Simulation summary

With PBEsol, we obtain for rhombohedral ZnGaPS (R3m) (-0.5% (0001) biaxial strain) (remark: without LO-TO splitting) a maximum zone-center phonon frequency (no LO-TO splitting) of 376 cm⁻¹. Calculations on Ba2YFe3O8 (P4/mmm) with PBE+U yield a highest spin moment of any atom of 4.170 μ_B. As measured, it has an ordered moment of 3.8 μB (for Fe, 10 K, neutron diffraction). Calculations on orthorhombic Pt-Pd-Ni compound PtPdNi2 (Pmmm) with PBE yield a mean atomic volume of 13.3 Å³/atom. With MACE-MPA-0+D3(BJ) (machine-learned potential), we obtain for tetragonal barium hafnium oxide (Ba3Hf2O7) (I4/mmm) (at p = 1.5 GPa) a mean atomic volume of 15.8 Å³/atom.